Calculated properties

Crystal; Space group; observed; Theory; Remark; Result
Ta4CuTe4Se4; I-4m2; -; optB88-vdW; -; density of states within about 0.4 eV of the Fermi level 0.663 states/eV per atom
montroydite (HgO); Pnma; formation enthalpy -21.7 kcal/mol (montroydite, red form); DFT-LDA; doubtful: it relaxed to a cell whose proportions differ from the given one's by over 8%; formation energy -0.86 eV/atom